An O atom (bonded to 2 Ga and 1 Zn at 1.84 to 2.09 Å) in amorphous gallium zinc oxide with an atomic Ga:Zn ratio of 2:1 (quenched sample no. 4, free of defects) was studied in HSE06 on r2SCAN geometries (remark: such values missed their lab check; a learned potential made the glass), where its ¹⁷O C_Q equals 5.93 MHz.